1. Cu(111) clean surface, reaction C5H5* + H* → CpH (ligand's removal by adsorbed hydrogen; following CpH → C5H5* + H*), 0.88 nm² cell: r2SCAN+rVV10 transition-state interatomic distance of the H–C bond made in the reaction 1.47 Å, TS bond length r(H–Cu), shortest of 3 bonds broken in the reaction 1.67 Å, TS bond length r(H–Cu), longest of 3 bonds broken in the reaction 3.13 Å, TS bond length r(C–Cu), shortest of 5 bonds broken in the reaction 2.16 Å, TS bond length r(C–Cu), longest of 5 bonds broken in the reaction 2.99 Å, lower bound on the imaginary mode frequency at the first-order saddle point 1138 cm-1
2. amorphous Al2O3 with an areal OH density of 7.2 groups/nm², reaction O-H* + InMe3 → O-InMe2* + CH4 (first ligand exchange), 1.11 nm² cell: r2SCAN+rVV10 (remark: one patch of a glass that a learned potential made) transition-state interatomic distance of the H–C bond made in the reaction 1.44 Å, transition-state interatomic distance of the In–O bond made in the reaction 3.37 Å, transition-state interatomic distance of the O–H bond broken in the reaction 1.25 Å, transition-state interatomic distance of the In–C bond broken in the reaction 2.38 Å, lower bound on the imaginary mode frequency at the first-order saddle point 1146 cm-1
3. otherwise clean GaP(001)-2×4 with mixed dimers, reaction AsH2C(CH3)3(g) + CH3* → AsHC(CH3)3* + CH4(g) (exchange with a surface group; the molecule's H atom bonds to the surface group's C atom, and the rest of the molecule stays on the surface) at a surface Ga atom, a neighbouring P bears H, 2.36 nm² cell: r2SCAN+rVV10 TS bond length of the new H-C bond 1.50 Å, saddle-point distance R(As···H) of the bond broken in the reaction 1.84 Å, saddle-point distance R(Ga···C) of the bond broken in the reaction 2.19 Å, saddle-point imaginary-mode frequency (lower bound) 1228 cm-1
4. hydroxylated bixbyite Y2O3(111), with 3.1 bridging OH per nm², reaction O-H* + O-Y(C5H5)2* → (O)2Y(C5H5)* + CpH (later ligand exchange; following O-H* + YCp3 → O-Y(C5H5)2* + CpH; the grafted Y is bonded to one O and one OH of the surface), 1.94 nm² cell: r2SCAN+rVV10 transition-state interatomic distance of the H–C bond made in the reaction 1.21 Å, transition-state interatomic distance of the O–H bond broken in the reaction 1.61 Å, TS bond length r(Y–C), shortest of 5 bonds broken in the reaction 2.87 Å, TS bond length r(Y–C), longest of 5 bonds broken in the reaction 3.04 Å, lower bound on the imaginary mode frequency at the first-order saddle point 346 cm-1
5. hydroxylated monoclinic ZrO2(-111), with 4.5 bridging OH per nm², reaction O-H* + MgCp2 → O-Mg(C5H5)* + CpH (first ligand exchange), 1.33 nm² cell: r2SCAN+rVV10 TS bond length of the new H-C bond 1.31 Å, TS bond length of the new Mg-O bond 2.00 Å, saddle-point distance R(O···H) of the bond broken in the reaction 1.36 Å, Mg-C distance at the transition state (a bond that the reaction breaks, shortest of 5) 2.69 Å, Mg-C distance at the transition state (a bond that the reaction breaks, longest of 5) 3.81 Å, saddle-point imaginary-mode frequency (lower bound) 942 cm-1